Crystal; Case; Theory; Remark; log10 k_f (s⁻¹) at 25 °C, from an intermediate over the barrier; log10 k_f (s⁻¹) at 250 °C, from an intermediate over the barrier; log10 k_f (s⁻¹) at 600 °C, from an intermediate over the barrier
α-quartz SiO2(0001) with 9.7 geminal silanols per nm²; "etch step (*O)SiF3 + HF(g) + NH3(g) → *OH + NH3(g) + SiF4(g) (HF breaking the last Si-O back bond, with NH3 as the proton's relay; once the site has reacted with 1 HF), 1.44 nm² cell"; transition-state theory on rev-vdW-DF2//r2SCAN+rVV10; "r2SCAN+rVV10 missed its lab check on barriers; a barrierless path may exist; a lower path may exist"; -8.3; 1.3; 6.5